crystal & space group & method & result \\
\hline
Na₂ZnSiSe₄ & I-42m & r²SCAN+rVV10, fully quasi-harmonic & mean linear thermal expansion at 300 K in the full quasi-harmonic approximation by r2SCAN 36.7 10⁻⁶/K \\
sodium palladium antimonide (Na₂PdSb) & F-43m & DFT-r2SCAN & density 5.70 g/cm³; cohesive energy 2.60 eV/atom; states at Fermi level 0.47 per eV per atom \\